gaseous BCl(PH3), name: chloro(phosphine)boron; B2GP-PLYP-D3(BJ)//ωB97X-D3(BJ) (remark: not checked against measurements; a ground state's spin is unsure; the neutral has a lower form; this method's vertical and adiabatic electronic energies are in an impossible order, so at least one is poor); adiabatic EA (anion rearranges during geometry optimization): 3.11 eV
AlN (wurtzite), Li content 8.33% and Si content 16.7% of cation sites, stress-free, one quasi-random Al36Si8Li4N48 cell, uniform polarization reversal through the layered hexagonal structure; HSE06 on r2SCAN+rVV10 geometries; calculated energy gap (at the transition state): 3.80 eV
cubic Ge (No. 227), Pb substituting for Ge at the 90° Shockley partial, Burgers vector 1/6⟨112⟩, line along ⟨110⟩, glide plane (111), core structure: glide set, with the double-period reconstruction, one defect per 16.1 Å of line; HSE06 on r2SCAN geometries (remark: not checked against measurements; an electronic state is unsure); equilibrium charge state q at the dislocation core for E_F = E_VBM + E_g/2: 0.00 e; thermodynamically stable defect charge state in bulk, midgap Fermi level: 0.00 e
ordered Hf₀.₅Zr₀.₅O₂ (No. 7), Ga_Hf–F_O center, polar orthorhombic phase, Hf and Zr in alternate (001) planes, charge -1, spin 1/2, on the O site with 2 Hf and 1 Zr at a mean 2.11 Å, about C1 symmetry, nucleus: O with 1 Ga at 1.97 Å, 1 Hf at 2.09 Å and 1 Zr at 2.10 Å, 1.97 Å from the atom with the most spin; HSE06 (remark: this charge is never the stable one); ¹⁷O isotropic hyperfine coupling constant: -114 MHz; ¹⁷O anisotropic HFCC A_aniso (A∥ = A_iso + 2A_aniso): -11.9 MHz; ¹⁷O quadrupole coupling constant: -2.70 MHz; asymmetry of the EFG tensor: 0.85; Voronoi atomic spin population ρ: 0.083 electrons; s-projected spin magnetization within the atom's PAW sphere: 0.013 electrons
amorphous ternary oxide containing indium and zinc in a mole ratio of 1 to 5, O atom (bonded to 2 In and 2 Zn at 1.88 to 2.17 Å), defect-free, quenched sample 3; LAK on r2SCAN geometries (remark: such values missed their lab check; a learned potential made the glass); electric quadrupole coupling constant C_Q of the O-17 nucleus: -1.85 MHz
rutile GeO2 (P42/mnm), N on O's site, net spin 1 μB at charge 0 and 0 μB at charge -1; HSE06; offset ΔQ of the potential energy curve minima for charge states 0 and -1: 1.73 amu^½ Å; maximum displacement of any atom between the q = 0 and q = -1 geometries: 0.13 Å
Si₀.₅Ge₀.₅(100)-2×1 with one H saturating the dangling bond of each dimer atom, etch step H2O2(g) → H2O (near the surface, with no covalent bond to it) + O (on a further Ge and its neighbour Ge), with the surface's Ge-Ge and Ge-Ge parted (the first reaction of H2O2 near the Ge-Ge back bond of (*Ge)(*Si)(*SiH)GeH), near the site: one Ge that starts bonded to Si at 2.38, Ge at 2.44, Ge at 2.44 and Ge at 2.46 Å, 1.22 nm² cell; transition-state theory on rev-vdW-DF2//r2SCAN+rVV10 (remark: r2SCAN+rVV10 missed its lab check on barriers; another bond may react more easily; one random arrangement of the alloy); log10 of the rate of passage through the TS in s⁻¹ per free site from the gas-phase reactant at 1 Torr and 25 °C: -1.1; log10 of the rate of passage through the TS in s⁻¹ per free site from the gas-phase reactant at 1 Torr and 250 °C: 0.7; log10 of the rate of passage through the TS in s⁻¹ per free site from the gas-phase reactant at 1 Torr and 600 °C: 1.9; log10 k (k in s⁻¹, reaction from the adsorbed state, 25 °C): 4.1; log10 k (k in s⁻¹, reaction from the adsorbed state, 250 °C): 7.5; log10 k (k in s⁻¹, reaction from the adsorbed state, 600 °C): 9.3
low-cristobalite SiO₂ (101) facet terminated by single silanols at 4.9/nm², surface O atom (bonded to Si, and to Ru of the adsorbate; 0.3 Å below the adsorbate-free surface's top heavy atom) beside the adsorbed product of the step O-Ru(C5H5)* + H2O + H2O → O-Ru(OH)* + CpH + H2O (earlier: RuCp2 binds at O-H and loses Cp as CpH), coverage 0.61 per nm²; r2SCAN ΔSCF on r2SCAN+rVV10 geometries (remark: its lab check passed, but had no case like this; the product may have lower forms); O 1s core ionization energy (relative to the vacuum level of the surface with no adsorbate, calibrated using one experimental peak): 536.40 eV; XPS chemical shift of O 1s from the substrate component: -1.57 eV; O 1s CLS in the initial-state approximation, relative to the substrate peak: -0.83 eV; O 1s core-level shift from the substrate line (final-state part only): -0.74 eV
As substituting for Si at the coincidence interface of B20 CoSi(001) with Ti(0001), one solute atom per 1.15 nm², matched at 6:15 surface cells, rotated by 0°, Ti strained by 3.4% and -0.5%; PBEsol (remark: the same calculation in r2SCAN missed its lab check; an idealized interface, with no sites tried inside the Ti; the partner has distorted; a lower structure may exist; a lower, rearranged form isn't counted; the interface was relaxed in a higher electronic state; the conductor would break within itself first); Rice-Wang change in work of separation per solute atom, solute on the CoSi fracture surface (negative if embrittling): -0.58 eV
orthorhombic ordered Mg₀.₅Zn₀.₅O (No. 26), W_Mg, an ordered alloy; HSE06; shortest W–O bond length, q = +4: 1.77 Å; W dopant offset from the lattice site at q = +4: 0.07 Å; shortest W–O bond length, q = +3: 1.84 Å; W dopant offset from the lattice site at q = +3: 0.17 Å; shortest W–O bond length, q = +2: 1.92 Å; W dopant offset from the lattice site at q = +2: 0.34 Å
gaseous Si(CH2Ph)F3, name: (benzyl)trifluorosilane; G0W0@ωB97X-D3(BJ)//ωB97X-D3(BJ); binding energy of occupied level 1, counted from the highest, with levels of like energy grouped: 9.2 eV; binding energy of occupied level 2, counted from the highest, with levels of like energy grouped: 9.5 eV; binding energy of occupied level 3, counted from the highest, with levels of like energy grouped: 12.4 eV; binding energy of occupied level 4, counted from the highest, with levels of like energy grouped: 12.5 eV; binding energy of occupied level 5, counted from the highest, with levels of like energy grouped: 13.8 eV; binding energy of occupied level 6, counted from the highest, with levels of like energy grouped: 14.1 eV
net deposition reaction TiI₄ (g) + 4 SiH₃Cl (g) -> TiSi₂ (s) + 2 SiCl₂ (g) + 6 H₂ (g) + 2 I2 (g); CCSD(T) with measured sublimation enthalpies and rev-vdW-DF2's formation energy of the solid; ΔH_298K for the reaction: 5.11 eV
nitrided SiO2 on Si0.75Ge0.25(110) strained to Si, O atom (bonded to 2 Si at 1.62 Å with an angle of 128°; 3.1 Å from the defect's centre; 2.1 Å into the amorphous SiO2 from the interface) at an N dangling bond (backed by two Si) with O in place of the N (charge 0; 0.1 Å into the amorphous SiO2 from the interface) in a stack; PBEsol ΔSCF on HSE06 geometries (remark: atoms' shifts narrowly missed their lab check; one small model of the interface); O 1s chemical shift from the average binding energy in the bulk-like region of the amorphous SiO₂ in the absence of the defect: -0.34 eV; initial-state contribution to the O 1s core-level shift relative to the mean line position inside defect-free amorphous SiO₂: -0.09 eV; O 1s final-state shift, referenced to the mean peak position in the interior of the pristine amorphous SiO₂: -0.25 eV
fluorinated α-Al2O3(0001), with 15.3 bridging F per nm², then modified (O replaced by 2 F: 0.7 per nm²), recoil ejection of AlF from the surface, kick along the outward normal to the group AlF as a whole with ligands that it shared with its neighbours, which has 2 Al-O, 3 Al-F and 1 F-Al bonds to the surface and whose Al lies 3.50 Å below the highest atom, 1.37 nm² cell at 0 K, one trajectory after a recoil of 13.75 eV, the departing fragment being the kicked atoms with any ligands that hung on them, less any that have broken away; r2SCAN molecular dynamics (remark: may be off, as the trajectory didn't conserve energy well); M_frag (atomic spheres) at 81.6 fs: 0.00 Bohr magnetons; M_frag (atomic spheres) at 102.02 fs: 0.00 Bohr magnetons; M_frag (atomic spheres) at 131.64 fs: 0.00 Bohr magnetons; M_frag (atomic spheres) at 165.58 fs: 0.00 Bohr magnetons; M_frag (atomic spheres) at 365.52 fs: 0.00 Bohr magnetons
amorphous Ga-Zn oxide (Ga:Zn = 1:1), Ga atom (bonded to 4 O; 3.11 Å from the defect) at an O vacancy (charge 0; the missing O was bonded to 2 Ga and 1 Zn; nearest metals Ga at 1.2 Å, Ga at 1.7 Å, Zn at 2.7 Å, Ga at 3.1 Å and Zn at 3.3 Å); r2SCAN (remark: not checked against measurements; a learned potential made the glass; with the core hole its sign may differ); initial-state Ga 1s core-level binding energy shift relative to the Ga average in the defect-free film: 0.44 eV; defect-induced initial-state shift in the Ga 1s binding energy of the same atom: 0.01 eV
hexagonal NTa (No. 189), diffusion of interstitial He, at the highest saddle for diffusion in three dimensions, He next to 2 Ta and 2 N; r2SCAN; QTAIM atomic charge q(He): -0.12 e; Bader atomic volume of helium: 3.2 Å^3
amorphous ternary oxide containing indium and zinc in a mole ratio of 1 to 1, Zn atom (bonded to 3 O; 3.58 Å from the defect) at an O vacancy holding one H (charge +1; as H on metal; the missing O was bonded to 1 In and 2 Zn; nearest metals Zn at 1.8 Å, In at 2.1 Å, Zn at 2.4 Å, Zn at 3.4 Å and Zn at 3.5 Å); HSE06 on r2SCAN geometries (remark: such values missed their lab check; a learned potential made the glass; the structure isn't a minimum in HSE06); ⁶⁷Zn quadrupole coupling C_Q (eQV_zz/h): 51.3 MHz
CaF2(111), ligand transfer F* + Hacac → acac* + HF, which hands acac to a top Ca atom (originally bonded to 7 F), 1.52 nm² cell; r2SCAN+rVV10; O-Ca separation at the saddle point (bond formed in the reaction): 3.29 Å; H-F separation at the saddle point (bond formed in the reaction): 1.17 Å; r(H-O) at the TS, bond broken: 1.16 Å; F–Ca separation at the saddle point (shortest of 3 bonds broken in the reaction): 2.20 Å; F–Ca separation at the saddle point (longest of 3 bonds broken in the reaction): 3.77 Å; ω_imag at the TS, lower bound on its absolute value: 38 1/cm
vapor-phase ligand metathesis of SiH₂I₂ with SiF₄ giving SiHFI₂ and SiHF₃; PW6B95-D3(BJ)//ωB97X-D3(BJ) (remark: not checked against measurements); enthalpy of reaction at 298 K: 11.4 kJ mol⁻¹
post-reactive complex in the gas-phase abstraction reaction of RuOF₄ with GeH₃ to give RuOF₃ and GeH₃F, doublet; PBE0-D3(BJ)//ωB97X-D3(BJ) (remark: not checked against measurements); ΔH_298 with respect to the isolated reactants: -303.9 kJ mol⁻¹
Ru(0001) with a (2×2) O adlayer at quarter-monolayer coverage in hcp hollows, band of the C-C stretch of CH3 bonded to C (2 modes per cell) at the reacting site after the step ZnEt2 → ZnEt* + Et*, 1.0 nm² cell; PBEsol (remark: such values missed their lab check in r2SCAN+rVV10; the product may have lower forms); intensity-weighted average harmonic wavenumber: 1014 1/cm
NH₂/NH-terminated β-Si₃N₄(101̄0) (4.5 NH₂/nm², 4.5 NH/nm²), etch step (*N)Si(OH)3 + H2O(g) → *NH + Si(OH)4(g) (H2O breaking the last Si-N back bond; once the site has reacted with 2 H2O; the site also has a dative bond to *NH2), 1.32 nm² cell; HSE06-D3(BJ)//r2SCAN+rVV10 (remark: r2SCAN+rVV10 missed its lab check on barriers; a barrierless path may exist; a higher saddle may lie on the way; a lower path may exist); ΔE‡ relative to the adsorbed reactants: 1.26 eV; ΔE‡ measured from the separated reactants: 0.56 eV; activation energy of the reverse reaction starting from the adsorbed products: 2.06 eV; max(E_later − E_earlier) over all pairs of states on the reaction pathway, desorption included: 1.44 eV
amorphous 3:2:1 indium-gallium-zinc oxide, O atom (bonded to 1 In, 1 Ga and 1 Zn; 3.50 Å from the defect) at an O vacancy (charge +2; the missing O was bonded to 1 In and 2 Ga; nearest metals Ga at 1.9 Å, Ga at 2.1 Å, In at 2.1 Å, In at 3.3 Å and Ga at 3.5 Å); HSE06 on r2SCAN geometries (remark: such values missed their lab check; a learned potential made the glass; includes a lasting rearrangement of the glass); electric quadrupole coupling constant C_Q of the O-17 nucleus: 4.52 MHz
GaN(10-10), with one F on each top Ga and one H on each top N, after replacing 3.0 N per nm² by 3 F each, 0.99 nm² cell; r2SCAN+rVV10 (remark: a rebuilt layer, which a real surface needn't reach); N_broken (back bonds, per cell): 1